Crystal & Symmetry & Case & Method & Remark & Enthalpy relative to the I4/mmm phase [meV per atom] \\
\hline
stishovite (SiO2) & P42/mnm & at 6 GPa & DFT (PBEsol) & - & -296.4 \\
Nb$_2$S$_5$ & P2/m & pressurized to 7.5 GPa & DFT (PBE) & doubtful: it includes the strain energy of another functional's geometry & -479.8 \\
Al$_2$Cu & I4/mcm & pressurized to 9 GPa & DFT (PBE) & doubtful: it includes the strain energy of another functional's geometry & -53.86 \\